Calculated properties

BrClCsISn in Pmmm, 1:1 superlattice by DFT (r2SCAN) -> mean nearest-neighbour (NN) distance of chlorine for a coordination number of 2 2.778 Å
BeBrCl in Pban, 2:2 superlattice by PBE+D3(BJ) -> mean nearest-neighbour (NN) distance of chlorine for a coordination number of 2 2.028 Å